[r2SCAN] LiCa7Mg15GaO24 in P3m1, (10-13) facet (remark: may be polar): γ_surf = 1.24 J/m²